DFT results

| compound | symmetry | functional | spin moment of Ce [μB] | lab value |
|---|---|---|---|---|
| tetragonal CeRhIn5 | P4/mmm | r2SCAN meta-GGA | 0.95 | ordered moment = 0.8 μB (tetragonal, for Ce) |